Task: estimate the ωB97M-V/SMD//B3LYP-D4 result for the aqueous cleavage of the Si-Sb bond of SiH2(OH)-SbH2 (a cluster model of antimony-doped silicon) by acid hydrolysis with H3O⁺ (explicit solvation by 3 further H2O, 1 mol dm⁻³ etchant, by an associative mechanism) (remark: this method missed its lab check; no saddle was found, so a constrained structure stands in for it; probably too high, as the hydronium must stay beside the bond).
Answer: electronic energy of the second transition state relative to the separated reactants (Si-O forms) 49.2 kJ/mol